Q: What does optB88-vdW//rev-vdW-DF2 give for the reaction CH3NC(CH3)NCH2* → CH3NC(CH3)NCH* + H* on Al-terminated RuAl(100) (remark: the same calculation in rev-vdW-DF2 missed its lab check)?
A: The activation energy from the adsorbed reactant is 1.47 eV and the transition-state level on the energy profile, with the gas-phase reactant as zero is -2.08 eV.

Task: estimate the TASK on r2SCAN geometries result for germanium (space group Fd-3m) substitutionally doped with boron to 8.1×10²⁰ atoms/cm³ (1.85 atomic percent) (periodic neutral impurities, r2SCAN lattice of the undoped host, spin-orbit coupling neglected, conduction band minimum taken at the L point) (remark: the same calculation in HSE06 missed its lab check; the band edge that is followed isn't the host's outermost in this method).
Answer: computed ΔE$_g$ (undoped host, same hole density, jellium background) 0.010 eV

Task: estimate the rev-vdW-DF2 result for the band of the N-C stretch of CH3 bonded to N (mixed with the C-C stretch of CH3 bonded to C; the lower in wavenumber of 2 such; 3 modes per cell) at the reacting site after the step O-H* + Hf(NEtMe)4 → O-Hf(NEtMe)3* + HNEtMe on (2×1)-reconstructed Si(100) surface with each dimer capped by one OH and one H and all OH on the same side of the row (1.2 nm² supercell) (remark: the product may have lower forms).
Answer: average length of the bonds undergoing the stretching vibration 1.459 Å

Task: estimate the r²SCAN result for a Si substitutional (SiC) in C [Fd$\bar{3}$m] (electrically neutral).
Answer: Si-C bond length (4 nearest C atoms) 1.72 Å and Si–C bond-stretching force constant (4 nearest C neighbours) 28.8 eV/Å²

Q: What does r2SCAN+rVV10 give for the band of the O-H stretch of hydrogen-bonded OH bonded to Si (the lower in wavenumber of 2 such; one mode per cell) at the reacting site after the step O-H* + SiMe3Cl → O-SiMe3* + HCl on amorphous SiO$_2$ slab bearing 4.1 OH per square nanometer of surface (1.5 nm² supercell) (remark: such values missed their lab check in r2SCAN+rVV10; one small patch, and a learned potential made the glass; the product may have lower forms; rough for a hydrogen-bonded group)?
A: The anharmonic vibrational frequency in the Morse approximation is 3176 cm-1.

Q: What does ωB97X-D3(BJ) give for the bimolecular gas-phase insertion step SiH$_2$ + SnCl$_4$ → Sn(SiH$_2$Cl)Cl$_3$?
A: The ΔS of reaction at 1 bar and 298 K is -134.3 J/(mol K) and the vibrational zero-point term in Δ$_r$H is 16.5 kJ mol⁻¹.

Q: What does ωB97M-V/SMD//B3LYP-D4 give for the first intermediate in the aqueous cleavage of the Si-O bond of SiF3-OSi(OH)2F (a cluster model of SiO2) by HF with H3O⁺ (3 further explicit waters, etchant at 1 mol/L, its parts already together, associative path; at this point: adduct)?
A: The bond order (Wiberg) of the Si–O linkage to the departing fragment is 0.66, the IAO atomic charge at the Si centre is 2.07 e and the intrinsic atomic orbital (IAO) charge of the departing oxygen is -1.03 e.

Task: estimate the LAK on r2SCAN geometries result for a Zn atom (bonded to 4 O; 2.85 Å from the defect) at interstitial H (charge -1; as H on metal; nearest metals Zn at 1.6 Å, Zn at 1.9 Å, In at 2.7 Å, Zn at 2.9 Å and Zn at 2.9 Å) in amorphous ternary oxide containing indium and zinc in a mole ratio of 1 to 3 (remark: such values missed their lab check; a learned potential made the glass; usually not the lowest form at this charge; includes a lasting rearrangement of the glass).
Answer: ⁶⁷Zn NQCC (C_Q) 25.3 MHz

Task: estimate the r2SCAN on r2SCAN+rVV10 geometries result for an N atom (in C10H24MoN3; bonded to 2 C and Mo; accepting an H bond from O) of the adsorbed product of the step O-H* + Mo(NtBu)2(NMe2)2 → O-Mo(NtBu)2(NMe2)* + HNMe2 on hydroxylated α-Al2O3(0001), with 15.3 bridging OH per nm² (coverage 0.73 per nm²) (remark: the product may have lower forms).
Answer: ground-state q$_{Bader}$(N) -1.22 e, atoms-in-molecules (AIM) charge on N with the core vacancy present and its charge counted -1.18 e and screening electrons gained by the adsorbate with the core hole (Bader count, which overstates charge transfer) 0.19

Task: estimate the r²SCAN result for the H-B pair (H$_\text{i}$–B$_\text{Al}$) in AlN (charge +1, Cs symmetry, local vibrational mode: the highest of 3, mainly a stretch of N-H).
Answer: harmonic vibrational frequency 3528 cm-1, harmonic vibrational frequency of the deuterated defect (H → D) 2568 cm-1 and harmonic vibrational frequency with one ¹⁴N atom 1.01 Å from the defect's H replaced by ¹⁵N 3521 cm-1

Task: estimate the r2SCAN-D4//ωB97X-D3(BJ) result for the capture of a free electron by vapor-phase PH$_2$(NH$_2$) with dissociation to PH$_2$⁻ + NH$_2$ (remark: not checked against measurements).
Answer: thermochemical threshold at 0 K 1.83 eV

Q: What does r2SCAN-D4//rev-vdW-DF2 give for the sublimation Fe2(C4H14NSi2)4(s) → Fe2(C4H14NSi2)4(g) (C4H14NSi2 has SMILES C[SiH](C)[N-][SiH](C)C) (molecular crystal, space group P$\bar{1}$, Z = 1 in the primitive cell) (remark: the same calculation in rev-vdW-DF2 missed its lab check on differences between like compounds; the crystal's bond lengths may be wrong, to judge by measurements)?
A: The static-lattice sublimation energy is 148.1 kJ mol⁻¹, the approximate solid-to-gas enthalpy change at 298 K (static energy change − 2RT) is 143.1 kJ mol⁻¹ and the D4 dispersion correction to the static sublimation energy is 112.4 kJ mol⁻¹.

Q: What does ωB97M-V//PBE0-D3(BJ) give for the gas-phase reaction [ZrCl4]2 → 2 ZrCl4 (remark: not checked against measurements)?
A: The ΔH$_{diss}$(298 K) is 42.4 kJ mol⁻¹, the reaction Gibbs free energy at 298 K and 1 bar is -3 kJ mol⁻¹, the reaction Gibbs free energy at 500 K and 1 bar is -36 kJ mol⁻¹ and the reaction Gibbs free energy at 700 K and 1 bar is -69 kJ mol⁻¹.

Task: estimate the PBEsol ΔSCF on r2SCAN geometries result for an added O atom (bonded to 1 Si at 1.71 Å and 1 Ti at 1.78 Å with an angle of 110°; 2.0 Å into the amorphous SiO2 from the electrode's outer plane) at interstitial O (2.0 Å into the amorphous SiO2 from the electrode's outer plane) in a stack of amorphous SiO$_2$ capacitor with TiN(001) electrodes and 1.7 excess O atoms per nm² (remark: atoms' shifts narrowly missed their lab check; one small model of the interface; the shift's zero is unsure by a few tenths of an eV).
Answer: O 1s CLS vs. the mean BE 3–5.5 Å from the metal in defect-free a-SiO$_2$ -2.64 eV, O 1s core-level shift in the initial-state approximation, referenced to the average over sites 3–5.5 Å from the metal in defect-free a-SiO$_2$ -0.89 eV and final-state contribution to the O 1s core-level shift relative to the average line 3 to 5.5 Å from the metal in defect-free amorphous SiO$_2$ -1.75 eV

Task: estimate the rev-vdW-DF2 result for the BH/Mo(111) adsorption system (remark: this method missed its lab check).
Answer: formation energy relative to BH$_3$(g) and H$_2$(g) -1.82 eV

Q: What does LAK ΔSCF on r2SCAN geometries give for an O atom (of a hydroxyl; neighbours Ga at 1.90 Å (which has 4 O), Ga at 1.96 Å (4 O); H at 0.991 Å; 0.99 Å from the defect) at interstitial H (charge -1; as a hydroxyl; nearest metals Ga at 2.4 Å, Ga at 2.5 Å, Ga at 2.5 Å, Ga at 2.7 Å and In at 3.3 Å) in amorphous In-Ga-Zn oxide (In:Ga:Zn = 1:3:2) (remark: a learned potential made the glass; it may ionize in a larger cell; metals trap two of the electrons, and in HSE06 such forms are almost never as stable as charge +1; without the cell's charged background, about 0.2 eV higher per unit of positive charge)?
A: The ΔBE(O 1s) relative to the O mean in the defect-free film is 1.43 eV.

Q: What does r2SCAN ΔSCF on r2SCAN+rVV10 geometries give for an O atom (bonded to N, and to Hf of the surface) of intact adsorbed N2O on hydroxylated monoclinic HfO2(-111), with 2.3 terminal OH and 2.3 bridging OH per nm² (coverage 0.76 per nm²) (remark: its lab check passed, but had no case like this; less sure, as electrons probably drifted into a level that the hole pulls down)?
A: The O 1s binding energy (referenced to the vacuum level of the adsorbate-free surface, calibrated to one measured line) is 540.76 eV, the O 1s BE shift from the substrate signal is 5.56 eV and the final-state (screening) contribution to the O 1s binding energy shift from the substrate line is 1.77 eV.

Q: What does r2SCAN+rVV10 give for the reaction Ru(EtCp)(NC4H4) → C11H12NRu* + H* (by C-H scission; Ru(EtCp)(NC4H4) = (ethylcyclopentadienyl)(pyrrolyl)ruthenium) at a full inhibitor layer of acetic acid (bound by AcOH → C2H3O2* + ½ H2; 7.6 per nm²), less one molecule per cell, on clean Ru(0001) (1.57 nm² surface unit cell) (remark: not checked against measurements)?
A: The reaction energy from the separated reactants to the adsorbed products is 0.52 eV.

Q: What does PBE0-D3(BJ) give for the gas-phase reaction SiH3(SiMe3) → SiH3 + SiMe3?
A: The Si-Si distance to the leaving ligand in the reactant is 2.347 Å, the total Wiberg-Mayer bond order to the leaving ligand is 0.94, the relaxed bond stiffness (inverse compliance) of the bond being cleaved is 164 N/m and the bond snapping energy (electronic, unrelaxed fragments) is 328 kJ mol⁻¹.

Task: estimate the RPBE-D3//r2SCAN+rVV10 result for SiMe3(NMe2) adsorbed on a free monolayer of MoS2 (0.72 intact molecules per nm²) (remark: not checked against measurements).
Answer: adsorption energy (negative if bound) -0.61 eV

Task: estimate the r²SCAN result for C at the grain boundary of a Σ7 (321)[$\bar{1}$11] symmetric tilt bicrystal of fcc Ir (interstitial solute, areal density 3.62 nm⁻²).
Answer: closest C-Ir approach 2.00 Å, carbon solute charge by Bader partitioning -0.57 e and Δδ$_n$ (normal expansion, relative to clean GB) 0.24 Å

Q: What does r2SCAN+SOC give for Ti2InN [P63/mmc] (r2SCAN structure)?
A: The product of bulk resistivity and electron mean free path for current along a, with constant mean free path is 18.5 ×10⁻¹⁶ Ω m², the c-axis ρ₀λ figure of merit in the constant-mean-free-path approximation is 14.6 ×10⁻¹⁶ Ω m² and the constant-mean-free-path ρλ (harmonic mean over the three principal axes) is 17.0 ×10⁻¹⁶ Ω m².

Task: estimate the transition-state theory on r2SCAN+rVV10 result for the reaction MoO2Cl2 → MoO2Cl* + Cl* at a full inhibitor layer of hexamethyldisilazane (bound by SiMe3(NHSiMe3) → Si2C6H18N* + ½ H2; 1.7 per nm²), less one molecule per cell, on bare (100) face of TiN (A = 1.78 nm², P = 10 Pa) (remark: not checked against measurements; its electronic state is in doubt; with estimated vibrations).
Answer: Arrhenius parameter E$_a$ for the rate constant from the adsorbed state at 400 °C 0.85 eV, log₁₀ of the Arrhenius prefactor for the surface reaction starting from the adsorbed state, in s⁻¹, at 400 °C 13.2, log10 k$_{fwd}$ (k$_{fwd}$ in s⁻¹, adsorbed reactant) at 400 °C 6.8, log10 of the backward rate constant (s⁻¹) at 400 °C 9.6 and log10 of the one-way (forward) rate per site in s⁻¹ at 400 °C, with no reverse reaction 4.2

Task: estimate the LAK on r2SCAN geometries result for an In atom (bonded to 5 O; 3.34 Å from the defect) at an O vacancy (charge +2; the missing O was bonded to 1 In and 3 Zn; nearest metals Zn at 2.0 Å, Zn at 2.0 Å, Zn at 2.3 Å, In at 2.7 Å and In at 3.3 Å) in amorphous ternary oxide containing indium and zinc in a mole ratio of 2 to 1 (remark: such values missed their lab check, which had only other elements; a learned potential made the glass).
Answer: C_Q (e²qQ/h) of ¹¹⁵In 193 MHz

Task: estimate the r²SCAN result for an As dopant on a Ga site (AsGa) in monoclinic Ga$_2$O$_3$ (ground-state structure at each charge state q) (remark: not checked against measurements).
Answer: relaxation volume ΔV$_{rel}$ of the 0 charge state 9.0 Å3, slope of the defect formation energy versus biaxial strain in the (001) plane (tensile positive) for charge state 0 -146 meV/% and strain coefficient of the formation energy for uniaxial stress along [100], tension positive, charge state q = 0 -43 meV/%

Task: estimate the HSE06 on r2SCAN geometries result for the twinned slab bounded by two (111) twin boundaries three interplanar spacings apart in BAs [F$\bar{4}$3m] (interface pair recurring every 50 Å) (remark: not checked against measurements).
Answer: computed reference band gap, defect-free bulk 1.827 eV

Task: estimate the ωB97X-D3(BJ) result for the product complex of the gas-phase ligand exchange NbF5 + AlI3 → NbF4I + AlFI2 (singlet).
Answer: entropy relative to the separated reactants at 298 K and 1 bar -173.8 J/(mol K), r(F–Al) for the extra bond linking the two reactants 1.80 Å, MBO of the extra F–Al bond between the two reactants 0.63 and Hirshfeld charge of the first reactant fragment -0.08 e

Q: What does rev-vdW-DF2//r2SCAN+rVV10 give for the etch step *OH + *OH → *O + H2O(g) (H2O forming from OH and a neighbouring OH; once the site has reacted with 2 HCl) on bare wurtzite ZnO(10-10) (1.34 nm² cell) (remark: not checked against measurements; a better way to the gas may need less; the initial surface may have a lower form)?
A: The overall activation barrier including product desorption (maximum energy increase from any state to a subsequent one) is 2.14 eV.

Task: estimate the RPBE-D3//r2SCAN+rVV10 result for trisilylamine adsorbed on a free monolayer of h-BN (coverage 0.74 per nm², intact) (remark: not checked against measurements).
Answer: adsorption energy (negative if bound) -0.47 eV

Q: What does ωB97M-V without VV10//ωB97X-D3(BJ) give for gaseous BMeBr2 (name: dibromo(methyl)borane)?
A: The dipole moment is 1.37 D.

Q: What does RPBE//rev-vdW-DF2 give for cyclo[CCCH$_2$CH$_2$CHCHCH$_2$CH]* + O* → cyclo[CCCH$_2$CHCHCHCH$_2$CH]* + OH* on Rh(211) (remark: not checked against measurements)?
A: The surface reaction energy ΔE, each adsorbate in its own cell is -0.13 eV.

Q: What does rev-vdW-DF2 give for Rh(CH$_3$C(CH$_2$)CH$_3$)(CO)$_2$* → Rh(CO)$_2$* + CH$_3$C(CH$_2$)CH$_3$* on the Al/Rh-terminated RhAl(110) surface?
A: The rhodium-carbon distance in the activated complex (bond being broken) is 3.52 Å, the modulus of the imaginary harmonic frequency of the transition structure on a rigid slab is 44 cm-1, the net QTAIM charge on the adsorbate in the transition state is -1.18 e and the ZPE difference between transition state and initial state is -0.04 eV.